{"compound": "Ba2ZnBi2", "space_group": "Ibam", "method": "hybrid DFT (HSE06)", "calculated min. direct gap [eV]": 0.866}
{"compound": "C6H2F4", "space_group": "No. 14", "system": "2 GPa", "method": "DD-RSH-CAM", "calculated min. direct gap [eV]": 7.435}
{"compound": "MgAl2PbO6", "space_group": "No. 146", "system": "in the MgAl2GeO6 lattice", "method": "DFT (PBEsol)", "calculated min. direct gap [eV]": 1.689}
{"compound": "CsGeI2Br", "space_group": "No. 47", "method": "HSE06@PBE", "calculated min. direct gap [eV]": 2.403}